First-principles data

We ran r²SCAN + T-matrix and Boltzmann transport on the Cl interstitial in c-BAs (q = +1, no scattering by free electrons or holes) (remark: this method missed its lab check on dopants that give free carriers; rough, as an atom is too loosely held to be harmonic) and found that its defect concentration n_d that lowers κ_L by 10% at 300 K is 5.2e+17 cm^-3 and its defect concentration n_d that lowers κ_L by 50% at 300 K is 5.5e+18 cm^-3. We ran HSE06 (partly with r²SCAN force constants) + T-matrix and Boltzmann transport on the Pt interstitial in 3C-SiC (q = +2, no scattering by free electrons or holes) (remark: the same calculation in r2SCAN missed its lab check on dopants that give free carriers; the defect's scattering is probably a little low; may not be converged in the phonon mesh; from a small supercell, whose images affect the defect strongly) and found that its defect concentration n_d that lowers κ_L by 10% at 300 K is 1.3e+18 cm^-3 and its defect concentration n_d that lowers κ_L by 50% at 300 K is 2.2e+19 cm^-3. We ran HSE06 (partly with r²SCAN force constants) + T-matrix and Boltzmann transport on Ge replacing Zn in zincblende ZnTe (zero net charge) (remark: the same calculation in r2SCAN missed its lab check; from a small supercell, whose images affect the defect strongly) and found that its defect concentration n_d that lowers κ_L by 10% at 300 K is 1e+18 cm^-3 and its defect concentration n_d that lowers κ_L by 50% at 300 K is 4.6e+19 cm^-3. We ran PBEsol (partly with r²SCAN force constants) + T-matrix and Boltzmann transport on S replacing O in beta-Ga2O3 (threefold-coordinated O site with two octahedral Ga neighbors, charge state +2, S relaxed off-site, no free-carrier scattering, direction-averaged) (remark: the same calculation in r2SCAN missed its lab check on dopants that give free carriers; the defect's scattering is probably a little low) and found that its defect concentration n_d that lowers κ_L by 10% at 300 K is 3.7e+19 cm^-3 and its defect concentration n_d that lowers κ_L by 50% at 300 K is 6.1e+20 cm^-3. We ran PBEsol (partly with r²SCAN force constants) + T-matrix and Boltzmann transport on Sr on Ga's site in ZnInGaO4 (R3m) (ordered model, charge -1, no free-carrier scattering, averaged over directions) (remark: the same calculation in r2SCAN missed its lab check on dopants that give free carriers; the defect's scattering is probably a little low; the real, disordered material conducts heat much less well) and found that its defect concentration n_d that lowers κ_L by 10% at 300 K is 2.4e+19 cm^-3 and its defect concentration n_d that lowers κ_L by 50% at 300 K is 6.8e+20 cm^-3. When Cu replacing B in c-BP (q = -2, no scattering by free electrons or holes) is calculated with HSE06 (partly with r²SCAN force constants) + T-matrix and Boltzmann transport (remark: the same calculation in r2SCAN missed its lab check on dopants that give free carriers; from a small supercell, whose images affect the defect strongly), the defect concentration n_d that lowers κ_L by 10% at 300 K is 1.3e+18 cm^-3 and the defect concentration n_d that lowers κ_L by 50% at 300 K is 3e+19 cm^-3. We ran PBEsol (partly with r²SCAN force constants) + T-matrix and Boltzmann transport on the Au interstitial in zincblende Ge0.5Si0.5 (ordered host, defect in charge state +1, excluding free-carrier scattering) (remark: the same calculation in r2SCAN missed its lab check on dopants that give free carriers; may not be converged in the phonon mesh; the real, disordered material conducts heat much less well; rough, as an atom is too loosely held to be harmonic) and found that its defect concentration n_d that lowers κ_L by 10% at 300 K is 5.8e+17 cm^-3 and its defect concentration n_d that lowers κ_L by 50% at 300 K is 1.5e+19 cm^-3. When C replacing Be in wurtzite BeO (P63mc) (charge state -2, off-site C (interstitial–vacancy-like), free-carrier scattering neglected, directionally averaged) is calculated with HSE06 (partly with r²SCAN force constants) + T-matrix and Boltzmann transport (remark: the same calculation in r2SCAN missed its lab check on dopants that give free carriers; the defect's scattering is probably a little low), the defect concentration n_d that lowers κ_L by 10% at 300 K is 3.9e+18 cm^-3 and the defect concentration n_d that lowers κ_L by 50% at 300 K is 4.3e+19 cm^-3. We ran PBEsol (partly with r²SCAN force constants) + T-matrix and Boltzmann transport on the Ni interstitial in zincblende InP (net charge: +1, unpaired electrons: 1, free-carrier scattering omitted) (remark: the same calculation in r2SCAN missed its lab check on dopants that give free carriers; the defect's scattering is probably a little low; leaves out scattering by the defect's spin or reorientation; from a small supercell, whose images affect the defect strongly; sensitive to a small gap between the defect's levels) and found that its defect concentration n_d that lowers κ_L by 10% at 300 K is 2.6e+18 cm^-3 and its defect concentration n_d that lowers κ_L by 50% at 300 K is 4.6e+19 cm^-3. We ran PBEsol (partly with r²SCAN force constants) + T-matrix and Boltzmann transport on W on In's site in zinc-blende InAs (F-43m) (charge +1, 2 unpaired electrons, no free-carrier scattering) (remark: the same calculation in r2SCAN missed its lab check on dopants that give free carriers; the defect's scattering is probably a little low; leaves out scattering by the defect's spin or reorientation; the host's gap nearly or wholly closes in this functional) and found that its defect concentration n_d that lowers κ_L by 10% at 300 K is 1.8e+19 cm^-3 and its defect concentration n_d that lowers κ_L by 50% at 300 K is 2.9e+20 cm^-3. When Bi on a lattice site in diamond (C) (neutral charge state with 1 unpaired electron) is calculated with r²SCAN + T-matrix and Boltzmann transport (remark: this method missed its lab check; leaves out scattering by the defect's spin or reorientation), the defect concentration n_d that lowers κ_L by 10% at 300 K is 9.1e+17 cm^-3 and the defect concentration n_d that lowers κ_L by 50% at 300 K is 1.4e+19 cm^-3. When Te on a lattice site in Ge-I (net charge: +1, unpaired electrons: 1, free-carrier scattering omitted) is calculated with HSE06 (partly with r²SCAN force constants) + T-matrix and Boltzmann transport (remark: the same calculation in r2SCAN missed its lab check on dopants that give free carriers; leaves out scattering by the defect's spin or reorientation; from a small supercell, whose images affect the defect strongly), the defect concentration n_d that lowers κ_L by 10% at 300 K is 1e+19 cm^-3 and the defect concentration n_d that lowers κ_L by 50% at 300 K is 1.8e+20 cm^-3. We ran PBEsol (partly with r²SCAN force constants) + T-matrix and Boltzmann transport on Au on Zn's site in wurtzite ZnO (P63mc) (charge +1, Au relaxed off the site, no free-carrier scattering, averaged over directions) (remark: the same calculation in r2SCAN missed its lab check on dopants that give free carriers; the defect's scattering is probably a little low; sensitive to a small gap between the defect's levels) and found that its defect concentration n_d that lowers κ_L by 10% at 300 K is 7.1e+18 cm^-3 and its defect concentration n_d that lowers κ_L by 50% at 300 K is 1.3e+20 cm^-3. When B replacing O in bixbyite In2O3 (Ia-3) (charge state +5, B relaxed off-center, resembling an interstitial–vacancy pair, free-carrier scattering neglected) is calculated with r²SCAN + T-matrix and Boltzmann transport (remark: this method missed its lab check on dopants that give free carriers; the defect's scattering is probably a little low), the defect concentration n_d that lowers κ_L by 10% at 300 K is 1.4e+19 cm^-3 and the defect concentration n_d that lowers κ_L by 50% at 300 K is 2.4e+20 cm^-3. When Si replacing Zr in baddeleyite (ZrO2) (neutral, Si relaxed off-center, directionally averaged) is calculated with HSE06 (partly with r²SCAN force constants) + T-matrix and Boltzmann transport (remark: the same calculation in r2SCAN missed its lab check; the host's anharmonic force constants fit less well than usual), the defect concentration n_d that lowers κ_L by 10% at 300 K is 3.9e+19 cm^-3 and the defect concentration n_d that lowers κ_L by 50% at 300 K is 6.2e+20 cm^-3.